DFT results

With DFT (r2SCAN), we obtain for PrAgAs2 (112) in #129 a r2SCAN energy change on adsorption of H2 without dissociation of -0.17 eV.
Calculations on ZrTi7N8 (100) in #225 with DFT (r2SCAN) yield a r2SCAN energy change on adsorption of H2 without dissociation of -0.12 eV.
With DFT (r2SCAN), we obtain for Mg5Ta3N8 (221) in #12 a r2SCAN energy change on adsorption of H2 without dissociation of -0.07 eV.
With DFT (r2SCAN), we obtain for the (001) surface of Sc5SiTe4 in I4/m a r2SCAN energy change on adsorption of H2 without dissociation of -0.21 eV.
Calculations on BiGaTeO6 (0001) in #163 with DFT (r2SCAN) yield a r2SCAN energy change on adsorption of H2 without dissociation of -0.08 eV.
Calculations on the (110) surface of Ca2NiAlO5 in Ima2 with DFT (r2SCAN) yield a r2SCAN energy change on adsorption of H2 without dissociation of -0.12 eV.
With DFT (r2SCAN), we obtain for KSbO3-type La3Ir3O11 (110) a r2SCAN energy change on adsorption of H2 without dissociation of -0.81 eV.
Calculations on Ruddlesden-Popper distrontium titanate (001) with DFT (r2SCAN) yield a r2SCAN energy change on adsorption of H2 without dissociation of -0.09 eV.
Calculations on Sc6ZnTe2 (10-10) in #189 with DFT (r2SCAN) yield a r2SCAN energy change on adsorption of H2 without dissociation of -0.15 eV.
With DFT (r2SCAN), we obtain for AlB2-type calcium disilicide (10-11) a r2SCAN energy change on adsorption of H2 without dissociation of -0.11 eV.
With DFT (r2SCAN), we obtain for the (10-1) surface of Y4Ga2O in P21/m a r2SCAN energy change on adsorption of H2 without dissociation of -0.18 eV.
Calculations on the (310) surface of Dy2O2(SO4) in C2/c with DFT (r2SCAN) yield a r2SCAN energy change on adsorption of H2 without dissociation of -0.17 eV.